With r²SCAN, we obtain for Ti$_2$AlN (P6$_3$/mmc, No. 194) ([1-100] axis strained uniaxially by -1%) (remark: without LO-TO splitting) an ω$_{max}$(Γ) of 613 cm-1.

Calculations on Fr$_5$CuO$_2$Po (P4/mmm, No. 123) ([110] axis strained uniaxially by +1.5%) with GGA-PBEsol (remark: without LO-TO splitting) yield an ω$_{max}$(Γ) of 599 cm-1.

Calculations on ordered BaSe$_{0.25}$Te$_{0.75}$ (Pmmm, No. 47) with GGA-PBEsol (remark: without LO-TO splitting) yield an ω$_{max}$(Γ) of 121 cm-1.

With r2SCAN+D3(BJ), we obtain for CdSnO3 (P21/m) (-2.25% uniaxial strain along [010]) (remark: without LO-TO splitting) an ω$_{max}$(Γ) of 693 cm-1.

With GFN1-xTB (tight binding), we obtain for delta′-Ti$_2$N (I4$_1$/amd, No. 141) (biaxially strained by -3% in the (100) plane) (remark: without LO-TO splitting) an ω$_{max}$(Γ) of 391 cm-1.

Calculations on ordered Sr$_{0.25}$Ca$_{0.75}$S (P4/mmm, No. 123) with PET-OMat-S (machine-learned potential) (remark: without LO-TO splitting) yield an ω$_{max}$(Γ) of 280 cm-1.

With HISS, we obtain for ordered PdIn$_{0.5}$Ga$_{0.5}$ (P4/mmm, No. 123) (remark: without LO-TO splitting) an ω$_{max}$(Γ) of 175 cm-1.

With GGA-PBEsol, we obtain for MgHg$_2$S$_3$ (Cc, No. 9) (remark: without LO-TO splitting) an ω$_{max}$(Γ) of 344 cm-1.